First-principles data

At the r2SCAN meta-GGA level, Ga2ZnPt2Sc (P-3m1, trigonal) shows a zz component of the Sc electric-field-gradient tensor in its principal axis system of -1.31 ×10²¹ V/m², an asymmetry parameter of the electric field gradient at Sc of 0.00, a magnitude of the Sc quadrupole coupling constant of 6.95 MHz, a Sc NQR frequency ν_NQR (highest line) of 1.49 MHz, a zz component of the Zn electric-field-gradient tensor in its principal axis system of -1.17 ×10²¹ V/m² and an asymmetry parameter of the electric field gradient at Zn of 0.00. At the r2SCAN meta-GGA level, TlCdLa (P63/mmc, hexagonal) shows a μ0M of 0.041 T and a spin polarization at the Fermi level of -22 %. According to r2SCAN meta-GGA, GaCuCa (Pnma, orthorhombic) has a first-neighbor distance r(Cu–Ga) of 2.56 Å and a first-neighbor distance r(Ca–Cu) of 3.00 Å. According to r2SCAN meta-GGA, Sc2AuSi2 (P4/mbm) has a real part of the dielectric constant at a wavelength of 633 nm of 3.7 and an imaginary part of the relative permittivity at 633 nm of 18. According to r²SCAN+rVV10 shifted to the HSE06 gap, ThCeSr2P4 (P2/m, monoclinic) has a 589 nm refractive index along an indicatrix axis inclined at 3° to a of 3.03, a refractive index n along [010] at λ = 589 nm of 3.16 and a RI at 589 nm (close to the ab-plane normal) of 3.10. According to r2SCAN meta-GGA, TlLa3C (Pm-3m, cubic) has an intraband plasma frequency of 2.16 eV, a √⟨v_F²⟩ of 3.07 ×10⁵ m/s and a product of resistivity and mean free path of 35.3 ×10⁻¹⁶ Ω m². At the r2SCAN meta-GGA level, Mn22NiC6 (Fm-3m) shows an average volume per atom of 11 Å³/atom. At the r²SCAN+rVV10 level, NpK2I6 (R-3, rhombohedral) shows a magnitude of the I quadrupole coupling constant of 218 MHz and an I NQR frequency ν_NQR (highest line) of 65.1 MHz.